Calculated properties

We ran r²SCAN on Ba2InO3Cl (space group P4/nmm) and found that its conduction-band density-of-states effective mass is 0.40 m_e, its effective density of states in the conduction band at room temperature is 6.4e+18 cm⁻³, its energy separation between the two lowest conduction bands is 0.13 eV, its valence-band hole effective mass is 0.94 m_e, its density of states effective mass of holes is 2.3 m_e and its N_v at room temperature is 8.7e+19 cm⁻³.